Simulation summary

Formula  Case  Method  Remark  ΔE_seg from a substitutional site in bulk CuAl₂ (negative = attractive) [eV]
Mn substituting for Al at the (211) twin boundary in θ-CuAl2  substituting on the most compressed Al site, one solute atom per 0.74 nm²  r2SCAN meta-GGA  not checked against measurements  -0.15